First-principles data

monoclinic (P21/c) HfO2 with Ti on 12.5% of the cation sites, clamped to the polar phase's (111) plane at 0% biaxial strain, in its own lowest orientation, one quasi-random Hf28Ti4O64 cell by DFT-LDA (remark: not checked against measurements) => shortest edge of the pseudocubic cell 4.977 Å, middle edge of the pseudocubic cell 5.080 Å, longest edge of the pseudocubic cell 5.311 Å
P21/c monoclinic phase of ZrO2 with Mn dopants at 9.38% of cation sites and charge-neutralizing O vacancies at 4.69% of sites, stress-free, Zr29Mn3O61 SQS supercell, one configuration by r2SCAN+rVV10 => mean static permittivity (at fixed strain) 18.9, lowest principal static permittivity (at fixed strain) 16.4, middle principal static permittivity (at fixed strain) 19.5, highest principal static permittivity (at fixed strain) 20.7
cubic Al (space group Fm-3m), V substituting for Al at the (111) coherent twin boundary by r2SCAN meta-GGA (remark: not checked against measurements; the reference site may not be converged) => segregation energy (on the site nearest the fault plane, negative if bound) 0.020 eV
HfZrO4 (space group Pc), interstitial He, an ordered alloy, in the lowest form on its migration path by r2SCAN meta-GGA (remark: a rival form or path lies close; not checked against measurements) => relaxation volume (charge 0) 4.3 Å³
a-InGaZnO4, Zn atom (bonded to 5 O; 2.71 Å from the defect) at interstitial H (charge -1; as H on metal; nearest metals Zn at 1.7 Å, Ga at 1.8 Å, Zn at 2.7 Å, Ga at 2.9 Å and Zn at 3.0 Å) by r2SCAN meta-GGA (remark: such values missed their lab check; a learned potential made the glass; usually not the lowest form at this charge; the sign means little, as η is near 1) => quadrupole coupling C_Q of ⁶⁷Zn -18.5 MHz, field-gradient asymmetry η 0.90
vacant O site in amorphous In–Zn oxide (In:Zn = 1:5), mean of the values at the individual sites by HISS (remark: a learned potential made the glass; leaves out levels buried in the valence band, so may be too shallow; some of its traps are shallow in r2SCAN, and may ionise in a larger cell) => filled Kohn-Sham defect level relative to the conduction band minimum (charge 0) -1.37 eV
reaction Mo(PhMe)2(g) + 10 CH3OH(g) → Mo(s) + 10 CO(g) + 14 CH4(g) by optB88-vdW//rev-vdW-DF2 (remark: this method missed its lab check, putting depositions too far uphill) => electronic reaction energy -0.24 eV, reaction free energy with each gas at 1 bar (200 °C) -10.40 eV, reaction free energy with each gas at 1 bar (300 °C) -12.21 eV, reaction free energy with each gas at 1 bar (400 °C) -14.01 eV
calcium-doped Hf0.5Zr0.5O2 in the polar Pca2_1 phase, Ca on 3.12% of cation sites with compensating V_O on 1.56% of O sites, ε = 0% (biaxial), (111) film, Zr16Hf15CaO63 SQS supercell, uniform P reversal, oxygen moving across the cation planes via a Pbcm structure by DFT-LDA (remark: the same calculation in r2SCAN+rVV10 missed its lab check; real films switch at far lower fields) => intrinsic coercive field from the path's steepest slope (forward) 18.8 MV/cm, intrinsic coercive field from the path's steepest slope (backward) 17.7 MV/cm
TiN (titanium nitride) by LAK (remark: not checked against measurements) => product ρλ of resistivity and mean free path (constant mean free path) 6.00 ×10⁻¹⁶ Ω m²
a-SiO2 with an OH site density of 4.1 sites/nm², reaction O-H* + HfCp(NMe2)3 → O-Hf(C5H5)(NMe2)2* + HNMe2 (HfCp(NMe2)3 = (cyclopentadienyl)tris(dimethylamido)hafnium) at a full inhibitor layer of pivalic acid (bound by tBuCOOH + OH* → C5H9O2* + H2O; 2.8 per nm²), in-plane cell area 1.45 nm², pressure of the gas 10 Pa by transition-state theory on rev-vdW-DF2//r2SCAN+rVV10 (remark: not checked against measurements; a spectator ligand has slipped on or left its metal; one patch of a glass that a learned potential made; the slab has a lower form; with estimated vibrations) => log10 of the net rate per site in s⁻¹, ignoring competing reactions (150 °C) -16.6, log10 of the net rate per site in s⁻¹, ignoring competing reactions (250 °C) -14.6, log10 of the net rate per site in s⁻¹, ignoring competing reactions (350 °C) -13.2
amorphous mixed oxide of indium, gallium and zinc in the atomic proportions 3:1:1, O atom (bonded to 3 In; to 4 In without the defect; 3.22 Å from the defect) at an O vacancy (charge 0; the missing O was bonded to 3 In and 1 Ga; nearest metals Ga at 1.6 Å, In at 1.8 Å, In at 2.4 Å, In at 2.7 Å and In at 3.4 Å) by HSE06 on r2SCAN geometries (remark: such values missed their lab check; a learned potential made the glass) => quadrupole coupling C_Q of ¹⁷O 4.52 MHz
ScCl3 → ScCl2 + Cl (gas phase) by CCSD(T)//ωB97X-D3(BJ) (remark: not checked against measurements) => bond dissociation energy at 0 K 5.46 eV
a-GaZnO (Ga:Zn = 1:5), Zn atom (neighbours O at 1.92, 1.98 and 1.99 Å; nearest metal Zn at 2.70 Å; 1.83 Å from the defect) at an O vacancy (charge +1; the missing O was bonded to 1 Ga and 2 Zn; nearest metals Ga at 1.8 Å, Zn at 1.8 Å, Zn at 1.8 Å, Zn at 3.1 Å and Zn at 3.4 Å) by LAK on r2SCAN geometries (remark: not checked against measurements; a learned potential made the glass; the isotropic part lacks core polarization; this form is never the stable one in HSE06) => isotropic ⁶⁷Zn hyperfine coupling 39.1 MHz, principal ⁶⁷Zn hyperfine value (smallest in size) 33.4 MHz, principal ⁶⁷Zn hyperfine value (middle in size) 39.7 MHz, principal ⁶⁷Zn hyperfine value (largest in size) 44.1 MHz
bare W(110) surface, C atom (in C2H5; bonded to 3 H and C, and to W of the surface) of reacted EtI (split into C2H5 (on W) and I (on W)), adsorbate coverage of 0.88 per nm² by r2SCAN on r2SCAN+rVV10 geometries (remark: other products may be lower) => Bader charge of C (ground state) -0.06 e, Bader charge of C (with the core hole, counting its charge) -1.12 e, adsorbate's gain of Bader electrons with the core hole (which overstates the charge transfer) 0.58
SiCl2 adsorbed on Rh(211) precovered with 23.4 Si per nm², 1.07 nm² cell by RPBE//rev-vdW-DF2 (remark: the same calculation in rev-vdW-DF2 missed its lab check on clean surfaces; the surface itself rearranges; the layer rearranges into a lower form than its reference; an adsorbed state may be short-lived; the layer has a lower arrangement that the search missed) => adsorption energy (negative if bound) 0.16 eV, change in adsorption energy from the clean surface (positive if weaker) 2.97 eV
monoclinic HfO2 (space group P21/c), C on O's site next to S on O's site, charge -2, on the O site with 4 Hf at 2.14 to 2.25 Å and the O site with 3 Hf at 2.04 to 2.14 Å by r2SCAN meta-GGA (remark: such values missed their lab check, which had only other elements; the frozen core may make Hf's shifts 10 to 20% too large) => initial-state Hf 4f binding-energy shift from the perfect crystal (one atom 1.4 Å from the defect's centre) -1.23 eV, initial-state Hf 4f binding-energy shift from the perfect crystal (one atom 2.8 Å from the defect's centre) -0.25 eV, initial-state Hf 4f binding-energy shift from the perfect crystal (one atom 3.0 Å from the defect's centre) -1.05 eV, initial-state Hf 4f binding-energy shift from the perfect crystal (one atom 3.1 Å from the defect's centre) -1.01 eV, initial-state Hf 4f binding-energy shift from the perfect crystal (one atom 3.2 Å from the defect's centre) -0.40 eV, initial-state Hf 4f binding-energy shift from the perfect crystal (one atom 3.6 Å from the defect's centre) -1.07 eV
a-InZnO (In:Zn = 1:1), Zn atom (bonded to 4 O at 1.89 to 2.04 Å) (the lower in coupling of 2 such), quenched structure 1, no defects by HSE06 on r2SCAN geometries (remark: such values missed their lab check; a learned potential made the glass) => quadrupole coupling C_Q of ⁶⁷Zn -24.6 MHz
gas-phase dissociation MoO(acac)⁺ → MoO + acac⁺ (rearranged), acac: acetylacetonato by ωB97M-V//ωB97X-D3(BJ) (remark: not checked against measurements) => dissociation energy at 0 K 6.92 eV
yttrium- and gadolinium-doped Pca2_1 HfO2 with the two dopants on 6.25% and 6.25% of the cation sites respectively and 3.12% of the O sites vacant for charge compensation, unstressed, one Hf28Y2Gd2O62 special quasi-random structure, single-domain, long axis labelled 1, positive 3 along the polarization relative to the fluorite parent phase by DFT-LDA (remark: not checked against measurements) => elastic constant C44 76 GPa, elastic constant C55 62 GPa, elastic constant C66 106 GPa
bare C54-TiSi2(001), surface Si atom (bonded to 2 Si and 4 Ti, and to O and Mo of the adsorbate; 0.2 Å below the adsorbate-free surface's top heavy atom) beside reacted MoO2Cl2 (split into ClMoO2 (on Si and Ti) and Cl (on Ti)), coverage 0.64 per nm² by RPBE ΔSCF on r2SCAN+rVV10 geometries (remark: its lab check passed, but had no case like this; the thin slab distorts; the surface is metastable, as it has a lower form; other products may be lower) => core-level Si 2p3/2 binding energy (from the Fermi level, calibrated to one measured line) 99.62 eV, core-level Si 2p3/2 binding-energy shift (relative to the substrate's own line) 0.54 eV
gas-phase reaction Si(CH3)3(OCH3) + SiH(NH2)3 → SiH(CH3)3 + Si(NH2)3(OCH3), second reactant: a molecular model of a hydride on nitride; surface modeled: silicon nitride by transition-state theory with Eckart tunneling on r2SCAN-D4//ωB97X-D3(BJ) (remark: not checked against measurements) => log10 of the rate constant in cm³ molecule⁻¹ s⁻¹ (100 °C, high-pressure limit) -31.0, log10 of the rate constant in cm³ molecule⁻¹ s⁻¹ (200 °C, high-pressure limit) -27.9, log10 of the rate constant in cm³ molecule⁻¹ s⁻¹ (300 °C, high-pressure limit) -25.9, log10 of the rate constant in cm³ molecule⁻¹ s⁻¹ (400 °C, high-pressure limit) -24.4
yttrium-doped HfO2 in the polar Pca2_1 phase, Y on 6.25% of cation sites with compensating V_O on 1.56% of O sites, (111) film, +2% biaxial strain, Hf30Y2O63 SQS cell, single domain, axis 1 = long axis, axis 3 ∥ P (fluorite reference) by r2SCAN+rVV10 (remark: not checked against measurements) => elastic constant C44 83 GPa, elastic constant C55 62 GPa, elastic constant C66 106 GPa
bare Co(0001) surface, O atom (bonded to C, and to 2 Co of the surface) of intact adsorbed acetic acid, adsorbate coverage of 1.19 per nm² by r2SCAN ΔSCF on r2SCAN+rVV10 geometries (remark: not checked against measurements) => core-level O 1s binding-energy shift (relative to O bonded to C in gaseous AcOH, after adding the adsorbate-free surface's work function) -0.51 eV, initial-state part of the O 1s shift (relative to O bonded to C in gaseous AcOH, after adding the adsorbate-free surface's work function) 3.08 eV, final-state (screening) part of the O 1s shift (relative to O bonded to C in gaseous AcOH, after adding the adsorbate-free surface's work function) -3.59 eV
one Na atom on free-standing monolayer graphene with three missing atoms forming a trivacancy, as adsorbed by r2SCAN+rVV10 (remark: this method missed its lab check) => distance from the sheet's mid-plane 1.75 Å